Simulation summary

Calculations on a film of NbSi2(10-10) on AlInP2(112) [zincblende (110)] with r²SCAN+rVV10 yield a shortest interatomic distance across the interface of 2.31 Å and a dipole-induced potential shift at the interface of -1.19 eV. With r²SCAN+rVV10, we obtain for P63/mmc Lu(0001) on P-6m2 InSe(0001) a shortest interatomic distance across the interface of 2.58 Å and a dipole-induced potential shift at the interface of -1.75 eV.